clean amorphous InGaZnO4, surface In atom (bonded to 4 O, and to N of the adsorbate; 1.1 Å below the adsorbate-free surface's top heavy atom) beside intact adsorbed Sn(NMe2)4, coverage 0.86 per nm² by PBEsol ΔSCF on r2SCAN+rVV10 geometries (remark: its lab check passed, but had no case like this; one small patch, and a learned potential made the glass; its calibration, in a metal, may not carry over) -> In 3d5/2 binding energy (referenced to the vacuum level of the adsorbate-free surface, calibrated to one measured line) 449.98 eV